DFT results

1. one V atom on a free-standing octahedral (1T) HfSe₂ monolayer missing one Se atom from its upper face: RPBE on r²SCAN+rVV10 geometries (remark: the same calculation in r2SCAN+rVV10 missed its lab check; may not be converged) energy relative to the free atom (at the transition state for passing through) -1.37 eV, energy relative to an adatom on the pristine sheet (at the transition state for passing through) 1.63 eV
2. Nb/1H-WSe₂ free-standing monolayer with two adjacent top-face Se monovacancies (one Nb atom): rev-vdW-DF2 on r²SCAN+rVV10 geometries (remark: the same calculation in r2SCAN+rVV10 missed its lab check; the top is a crossing of two electronic states) energy relative to the free atom (at the transition state for passing through) -2.60 eV, energy relative to an adatom on the pristine sheet (at the transition state for passing through) -0.62 eV